PBEsol run on Ca2SbCl in P3m1, (11-20) surface, 4.6 Å film finished: electron affinity = 2.78 eV